First-principles data

La6AgIn5, (010) film, about 8 Å thick ({110} on the underlying cubic axes), with Al for the outermost In / DFT-PBEsol / mean distance to the nearest neighbour: 3.260 Å / height between the outermost atoms: 5.379 Å / distance from a replaced site to the nearest atom of the rest of the film: 3.247 Å
monoclinic MgCdSSe(010) surface (space group Cm, no. 8), 4.2 Å thick film / DFT-HSE06 / mean distance to the nearest neighbour: 2.428 Å / distance between the film's outermost nuclei: 2.776 Å / shortest distance between two atoms: 2.368 Å
trigonal CsKCd2Sb2(11-20) surface (space group P-3m1, no. 164), 7.2 Å thick film / DFT-r2SCAN / mean distance to the nearest neighbour: 3.028 Å / distance between the film's outermost nuclei: 5.450 Å / shortest distance between two atoms: 2.674 Å
tetragonal MoRh(110) surface (space group P4/mmm, no. 123), 11.5 Å thick film / DFT-r2SCAN / mean distance to the nearest neighbour: 2.642 Å / distance between the film's outermost nuclei: 9.493 Å / shortest distance between two atoms: 2.587 Å
MgPtIn, slab cut parallel to the (110) plane, approximately 11 Å thick, with Cd on the outermost In sites / DFT-PBEsol / mean distance to the nearest neighbour: 2.676 Å / height between the outermost atoms: 8.804 Å / distance from a replaced site to the nearest atom of the rest of the film: 2.715 Å
Nb2Pt2Se3STe4, 2D sheet / DFT-r2SCAN / mean distance to the nearest neighbour: 2.548 Å / height between the outermost atoms: 3.635 Å / lattice constant a: 7.368 Å / lattice constant b: 12.61 Å
orthorhombic Sc3P(010) surface (space group Pnma, no. 62), 4.1 Å thick film / DFT-r2SCAN / mean distance to the nearest neighbour: 2.620 Å / distance between the film's outermost nuclei: 3.121 Å / shortest distance between two atoms: 2.594 Å
rhombohedral SnGe4S3Te2(11-20) surface (space group R3m, no. 160), 6.0 Å thick film / DFT-PBEsol / mean distance to the nearest neighbour: 2.486 Å / distance between the film's outermost nuclei: 4.293 Å / shortest distance between two atoms: 2.208 Å
hexagonal Ti4AuInC2(11-20) surface (space group P-6m2, no. 187), 7.7 Å thick film / DFT-r2SCAN / mean distance to the nearest neighbour: 2.258 Å / distance between the film's outermost nuclei: 6.583 Å / shortest distance between two atoms: 2.007 Å
monoclinic Cu2InSi(100) surface (space group P2_1/m, no. 11), 7.9 Å thick film / DFT-r2SCAN / mean distance to the nearest neighbour: 2.472 Å / distance between the film's outermost nuclei: 6.393 Å / shortest distance between two atoms: 2.364 Å
tetragonal Li2RaGeSe4(100) surface (space group I-42m, no. 121), 7.0 Å thick film / DFT-HSE06 / mean distance to the nearest neighbour: 2.524 Å / distance between the film's outermost nuclei: 6.402 Å / shortest distance between two atoms: 2.331 Å
orthorhombic VW2GeSi5(100) surface (space group Fmm2, no. 42), 6.8 Å thick film / DFT-PBEsol / mean distance to the nearest neighbour: 2.539 Å / distance between the film's outermost nuclei: 4.785 Å / shortest distance between two atoms: 2.480 Å
tetragonal FePtCu2(110) surface (space group P4mm, no. 99), 7.6 Å thick film / DFT-PBEsol / mean distance to the nearest neighbour: 2.471 Å / distance between the film's outermost nuclei: 5.737 Å / shortest distance between two atoms: 2.406 Å
trigonal Ba3MnSb2O6(10-10) surface (space group P-3m1, no. 164), 15.0 Å thick film / DFT-PBEsol / mean distance to the nearest neighbour: 2.184 Å / distance between the film's outermost nuclei: 13.69 Å / shortest distance between two atoms: 1.782 Å
Ta2Ni3Zn (space group P63/mmc), (10-10) surface, 8.4 Å film / DFT-r2SCAN / mean distance to the nearest neighbour: 2.466 Å / distance between the film's outermost nuclei: 7.067 Å / shortest distance between two atoms: 2.279 Å
rhombohedral Sr2AuN(11-20) surface (space group R3m, no. 160), 3.8 Å thick film / DFT-r2SCAN / mean distance to the nearest neighbour: 2.574 Å / distance between the film's outermost nuclei: 2.383 Å / shortest distance between two atoms: 2.373 Å
orthorhombic GaAl2PSb2(100) surface (space group Imm2, no. 44), 6.3 Å thick film / DFT-HSE06 / mean distance to the nearest neighbour: 2.455 Å / distance between the film's outermost nuclei: 4.798 Å / shortest distance between two atoms: 2.318 Å
LaAuGe, slab cut parallel to the (11-20) plane, thickness t ≈ 9 Å (ordered-cell indices), Ag substitution at the outermost Au sites / DFT-PBEsol / mean distance to the nearest neighbour: 2.736 Å / height between the outermost atoms: 6.767 Å / distance from a replaced site to the nearest atom of the rest of the film: 2.533 Å
cubic gold(311) surface (space group Im-3m, no. 229), 9.3 Å thick film / DFT-r2SCAN / mean distance to the nearest neighbour: 2.757 Å / distance between the film's outermost nuclei: 7.431 Å / shortest distance between two atoms: 2.732 Å
trigonal Ni2AuCuSn4(10-10) surface (space group P-3m1, no. 164), 3.5 Å thick film / DFT-r2SCAN / mean distance to the nearest neighbour: 2.547 Å / distance between the film's outermost nuclei: 2.201 Å / shortest distance between two atoms: 2.514 Å
tetragonal MoIr(110) surface (space group P4/mmm, no. 123), 9.7 Å thick film / DFT-r2SCAN / mean distance to the nearest neighbour: 2.672 Å / distance between the film's outermost nuclei: 7.614 Å / shortest distance between two atoms: 2.639 Å
tetragonal Co5GeSi4(110) surface (space group P4/m, no. 83), 13.6 Å thick film / DFT-r2SCAN / mean distance to the nearest neighbour: 2.290 Å / distance between the film's outermost nuclei: 13.21 Å / shortest distance between two atoms: 2.247 Å
tetragonal YZnSn2(100) surface (space group P4/nmm, no. 129), 6.5 Å thick film / DFT-r2SCAN / mean distance to the nearest neighbour: 2.864 Å / distance between the film's outermost nuclei: 4.907 Å / shortest distance between two atoms: 2.610 Å
Cd5S3SeTe (space group Imm2), (010) surface, 8.5 Å film / DFT-HSE06 / mean distance to the nearest neighbour: 2.540 Å / distance between the film's outermost nuclei: 7.694 Å / shortest distance between two atoms: 2.484 Å
rhombohedral Ag2Cu2In(11-20) surface (space group R-3m, no. 166), 10.1 Å thick film / DFT-r2SCAN / mean distance to the nearest neighbour: 2.579 Å / distance between the film's outermost nuclei: 10.39 Å / shortest distance between two atoms: 2.360 Å
tetragonal ZrInAl2(100) surface (space group I-4m2, no. 119), 8.0 Å thick film / DFT-r2SCAN / mean distance to the nearest neighbour: 2.798 Å / distance between the film's outermost nuclei: 6.333 Å / shortest distance between two atoms: 2.632 Å
Ba2MgAsSb, slab cut parallel to the (100) plane, thickness t ≈ 10 Å (ordered-cell indices), Ca substitution at the outermost Ba sites / DFT-PBEsol / mean distance to the nearest neighbour: 2.896 Å / height between the outermost atoms: 7.494 Å / distance from a replaced site to the nearest atom of the rest of the film: 2.870 Å
hexagonal RhNiP(10-10) surface (space group P-62m, no. 189), 10.2 Å thick film / DFT-r2SCAN / mean distance to the nearest neighbour: 2.255 Å / distance between the film's outermost nuclei: 8.775 Å / shortest distance between two atoms: 2.200 Å
TlSe-type InGaSe2(100) surface (space group I4/mcm, no. 140), 8.1 Å thick film / DFT-r2SCAN / mean distance to the nearest neighbour: 2.516 Å / distance between the film's outermost nuclei: 6.518 Å / shortest distance between two atoms: 2.406 Å
rhombohedral Ti3Mo2(0001) surface (space group R-3m, no. 166), 9.1 Å thick film / DFT-r2SCAN / mean distance to the nearest neighbour: 2.611 Å / distance between the film's outermost nuclei: 7.773 Å / shortest distance between two atoms: 2.542 Å
Pd5Ag (space group Cmmm), (010) surface, 17.6 Å film / DFT-r2SCAN / mean distance to the nearest neighbour: 2.766 Å / distance between the film's outermost nuclei: 15.82 Å / shortest distance between two atoms: 2.759 Å
monoclinic InAl3P2As2(010) surface (space group Cm, no. 8), 6.0 Å thick film / DFT-HSE06 / mean distance to the nearest neighbour: 2.385 Å / distance between the film's outermost nuclei: 4.487 Å / shortest distance between two atoms: 2.315 Å